Task: estimate the HSE06 result for the F–C complex ($\mathrm{F_{i}}$–$\mathrm{C_{Si}}$) in Si-I (charge 0, spin 1/2, about Cs symmetry, nucleus: Si with 1 F at 1.83 Å, 1 C at 1.95 Å and 2 Si at 2.38 to 2.39 Å, with the most spin) (remark: this charge is never the stable one; probably depends on the cell's size).
Answer: local spin population from Voronoi analysis 0.191 electrons, l = 0 projected spin population in the atom's PAW sphere 0.015 electrons, N$_p$↑ − N$_p$↓ in the atom's PAW sphere 0.047 electrons and N$_d$↑ − N$_d$↓ in the atom's PAW sphere 0.008 electrons